* low-density a-InGaZnO4 (ρ = 5.53 g/cm³), Ga atom (bonded to 5 O at 1.85 to 2.05 Å), quenched sample no. 1, free of defects: LAK on r²SCAN geometries (remark: such values missed their lab check; a learned potential made the glass) NQCC C_Q for Ga-71 -18.6 MHz